Computed values

* amorphous phase of SrTiO3, reaction Ti-O + H2 → Ti-H + H-O of one molecule with one Ti-O bond, in the reacted configuration of a chosen 1.74 Å Ti–O bond whose attacked Ti is bonded to 5 O and whose leaving O is bonded to 1 Ti and 3 Sr at 111°, 127° and 142° to it: r²SCAN+rVV10 (remark: a learned potential made the glass; other bonds change too; reducing the cations instead may be far more favourable; the attacked bond doesn't fully break) d(Ti–O) between the attacked and leaving atoms 1.97 angstrom, distance of the molecule's attacking hydrogen atom from the attacked titanium atom 1.79 angstrom, H(attacking)–H(transferred) distance 3.26 angstrom, distance of the transferred hydrogen atom from the leaving oxygen atom 0.99 angstrom